Calculated properties

compound & symmetry & functional & remark & result \\
\hline
trigonal In3AlBi4 & #156 & PBEsol & doubtful & C44 13.38 GPa; ν_VRH 0.321; isotropic aggregate VP 2.889 km s⁻¹; vt (polycrystal) 1.484 km s⁻¹; ΘD (elastic) 149.3 K \\
ScRuNi2O6 & R3 & PET-OMat-S (machine-learned potential) & not the ground state & C44 84.52 GPa; ν_VRH 0.309; isotropic aggregate VP 7.030 km s⁻¹; vt (polycrystal) 3.693 km s⁻¹; ΘD (elastic) 555.0 K \\
rhombohedral Pt4As7Sb & #146 & MACE-MPA-0 (machine-learned potential) & - & C44 69.20 GPa; ν_VRH 0.289; isotropic aggregate VP 4.539 km s⁻¹; vt (polycrystal) 2.472 km s⁻¹; ΘD (elastic) 307.3 K \\
tetragonal Ba2Ca3As2O2 & #139 & PET-OMat-S (machine-learned potential) & - & C44 19.61 GPa; ν_VRH 0.243; isotropic aggregate VP 4.319 km s⁻¹; vt (polycrystal) 2.517 km s⁻¹; ΘD (elastic) 282.9 K \\
hexagonal Mn5Ga3 & #193 & PET-OMat-S (machine-learned potential) & - & C44 38.72 GPa; ν_VRH 0.271; isotropic aggregate VP 4.258 km s⁻¹; vt (polycrystal) 2.386 km s⁻¹; ΘD (elastic) 328.0 K \\
rhombohedral CdZnSn2O6 & #146 & SevenNet-0 (machine-learned potential) & - & C44 19.77 GPa; ν_VRH 0.382; isotropic aggregate VP 5.160 km s⁻¹; vt (polycrystal) 2.259 km s⁻¹; ΘD (elastic) 325.2 K \\
trigonal MgCd2SSe2 & #164 & PET-OMat-S (machine-learned potential) & - & C44 32.91 GPa; ν_VRH 0.282; isotropic aggregate VP 4.462 km s⁻¹; vt (polycrystal) 2.460 km s⁻¹; ΘD (elastic) 292.0 K \\
BiRuFe2O6 & R3 & PET-OMat-S (machine-learned potential) & not the ground state & C44 46.22 GPa \\
tetragonal Fe2CoNi & #99 & MEAM (force field) & - & C44 128.7 GPa; ν_VRH 0.366 \\
Cd3Zn3S5Se & P3m1 & PET-OMat-S (machine-learned potential) & - & C44 19.86 GPa; ν_VRH 0.325; isotropic aggregate VP 4.393 km s⁻¹; vt (polycrystal) 2.238 km s⁻¹; ΘD (elastic) 260.0 K \\
tetragonal Sc2GaN3 & #139 & PET-OMat-S (machine-learned potential) & - & C44 145.2 GPa; ν_VRH 0.220; isotropic aggregate VP 8.472 km s⁻¹; vt (polycrystal) 5.077 km s⁻¹; ΘD (elastic) 750.2 K \\
hexagonal MoNbN2 & #187 & PET-OMAD-S (machine-learned potential) & - & C44 183.7 GPa; ν_VRH 0.287; isotropic aggregate VP 7.724 km s⁻¹; vt (polycrystal) 4.225 km s⁻¹; ΘD (elastic) 648.7 K \\
rhombohedral Ga5AlN6 & #146 & PET-OMat-S (machine-learned potential) & - & C44 100.8 GPa; ν_VRH 0.226; calculated Vickers hardness (empirical relation) 17.34 GPa; isotropic aggregate VP 7.682 km s⁻¹; vt (polycrystal) 4.569 km s⁻¹; ΘD (elastic) 666.1 K \\
tetragonal Sr3Ti2ZrO9 & #123 & rigid-ion Morse (force field) & - & C44 99.68 GPa \\
tetragonal Sr2MnCrO6 & #123 & PET-OMat-S (machine-learned potential) & - & C44 105.3 GPa; ν_VRH 0.254; isotropic aggregate VP 6.822 km s⁻¹; vt (polycrystal) 3.919 km s⁻¹; ΘD (elastic) 572.5 K \\
rhombohedral Mg4AlSb & #166 & PET-OMAD-S (machine-learned potential) & - & C44 24.43 GPa; ν_VRH 0.245; isotropic aggregate VP 5.198 km s⁻¹; vt (polycrystal) 3.022 km s⁻¹; ΘD (elastic) 342.1 K \\